DFT results

HSE06 gives Cr substituting for Mn in a sheet of CaMnCl4 (1 in 6) an electron affinity of 3.5 eV.